First-principles data

Crystal  Symmetry  Theory  Result
BaScMg  Imma, no. 74  DFT (PBEsol)  ΔH_f 0.1 eV per atom
KLaSe2  P-3m1, no. 164  HSE06 hybrid DFT  calculated band gap 3.1 eV
Li2MgZnAs2  P-4m2  LMBJ  directionally averaged hole effective mass (harmonic mean) 0.400 mₑ
Pb2Se3  R-3m  HSE06 hybrid DFT  DOS within ~0.2 eV of E_F 0.489 states/eV per atom